Calculated properties

| Formula | Space group | System | Method | Remark | ΔE_ads(H2O) at a metal/metalloid cation site [eV] | Relative energy of adsorption ΔEad(H2O) − ΔEad(NH3) at a surface metal or metalloid ion [eV] |
|---|---|---|---|---|---|---|
| monoclinic Mg2Nb2O7 | P21/c | (10-1) facet | r²SCAN | with the H2O split | -1.36 | -0.04 |